First-principles data

- Be2MgTe3 (Cmc21), temperature: 900, carriers: electrons, doping: 19: DFT-r2SCAN second-best-axis μn at 900 K computed with AMSET 19 cm²/Vs, relative contribution of polar optical phonons to electron scattering in the pure crystal at 900 K 84 %, electron POP scattering rate at 900 K (undoped crystal) 141.9 per ps, electron mobility at n = 10¹⁹ cm⁻³ and 900 K (AMSET) 13 cm²/Vs, electrical conductivity at an electron concentration of 10¹⁹ cm⁻³ and 900 K (AMSET) 21 S/cm, peak n-type thermoelectric power factor S²σ at 900 K along the most favorable axis, from AMSET 51.9 μW/(cm K²)
- ordered Mg0.5Hg0.5Te (R3m), temperature: 900, carriers: electrons, doping: 19: DFT-r2SCAN second-best-axis μn at 900 K computed with AMSET 185 cm²/Vs, relative contribution of polar optical phonons to electron scattering in the pure crystal at 900 K 96 %, electron POP scattering rate at 900 K (undoped crystal) 106.8 per ps, electron mobility at n = 10¹⁹ cm⁻³ and 900 K (AMSET) 110 cm²/Vs, electrical conductivity at an electron concentration of 10¹⁹ cm⁻³ and 900 K (AMSET) 178 S/cm, peak n-type thermoelectric power factor S²σ at 900 K along the most favorable axis, from AMSET 4.4 μW/(cm K²)
- La2Mo3O12 (C2/c), temperature: 900, carriers: electrons, doping: 19: r2SCAN+U second-best-axis μn at 900 K computed with AMSET 0.0 cm²/Vs, relative contribution of polar optical phonons to electron scattering in the pure crystal at 900 K 98 %, electron POP scattering rate at 900 K (undoped crystal) 1594.6 per ps, electron mobility at n = 10¹⁹ cm⁻³ and 900 K (AMSET) 0.0 cm²/Vs, electrical conductivity at an electron concentration of 10¹⁹ cm⁻³ and 900 K (AMSET) 0.00 S/cm, peak n-type thermoelectric power factor S²σ at 900 K along the most favorable axis, from AMSET 0.8 μW/(cm K²)
- O3PbSn (R-3), temperature: 900, carriers: electrons, doping: 19: DFT-r2SCAN second-best-axis μn at 900 K computed with AMSET 2 cm²/Vs, relative contribution of polar optical phonons to electron scattering in the pure crystal at 900 K 94 %, electron POP scattering rate at 900 K (undoped crystal) 655.0 per ps, electron mobility at n = 10¹⁹ cm⁻³ and 900 K (AMSET) 2 cm²/Vs, electrical conductivity at an electron concentration of 10¹⁹ cm⁻³ and 900 K (AMSET) 2 S/cm, peak n-type thermoelectric power factor S²σ at 900 K along the most favorable axis, from AMSET 6.8 μW/(cm K²)
- AgAlBe2Te4 (I-42m), temperature: 900, carriers: electrons, doping: 19: DFT-r2SCAN second-best-axis μn at 900 K computed with AMSET 30 cm²/Vs, relative contribution of polar optical phonons to electron scattering in the pure crystal at 900 K 95 %, electron POP scattering rate at 900 K (undoped crystal) 88.3 per ps, electron mobility at n = 10¹⁹ cm⁻³ and 900 K (AMSET) 26 cm²/Vs, electrical conductivity at an electron concentration of 10¹⁹ cm⁻³ and 900 K (AMSET) 41 S/cm, peak n-type thermoelectric power factor S²σ at 900 K along the most favorable axis, from AMSET 38.4 μW/(cm K²)
- AlCdInTe4 (I-4), temperature: 900, carriers: electrons, doping: 19: DFT-r2SCAN second-best-axis μn at 900 K computed with AMSET 21 cm²/Vs, relative contribution of polar optical phonons to electron scattering in the pure crystal at 900 K 96 %, electron POP scattering rate at 900 K (undoped crystal) 178.0 per ps, electron mobility at n = 10¹⁹ cm⁻³ and 900 K (AMSET) 14 cm²/Vs, electrical conductivity at an electron concentration of 10¹⁹ cm⁻³ and 900 K (AMSET) 23 S/cm, peak n-type thermoelectric power factor S²σ at 900 K along the most favorable axis, from AMSET 19.1 μW/(cm K²)
- AgLa3S7Sn (P63), temperature: 900, carriers: electrons, doping: 19: DFT-r2SCAN second-best-axis μn at 900 K computed with AMSET 1 cm²/Vs, relative contribution of polar optical phonons to electron scattering in the pure crystal at 900 K 91 %, electron POP scattering rate at 900 K (undoped crystal) 654.0 per ps, electron mobility at n = 10¹⁹ cm⁻³ and 900 K (AMSET) 1 cm²/Vs, electrical conductivity at an electron concentration of 10¹⁹ cm⁻³ and 900 K (AMSET) 2 S/cm, peak n-type thermoelectric power factor S²σ at 900 K along the most favorable axis, from AMSET 7.3 μW/(cm K²)